DFT results

The band of the Si-O stretch of OH bonded to Si (mixed with the bend of OH bonded to Si; motion of the slab's own bonds; the highest in wavenumber of 3 such; one mode per cell) at the reacting site after the step O-HfBr3* + H → O-HfBr2* + HBr (earlier: HfBr4 binds at O-H and loses Br as HBr) on (101) surface of α-cristobalite SiO$_2$ with 4.9 Q³ silanols/nm² (in-plane cell area of 1.6 nm²) was studied in GGA-PBEsol (remark: such values missed their lab check in r2SCAN+rVV10; the product may have lower forms), where its vibrational frequency in the harmonic approximation equals 954 cm^-1.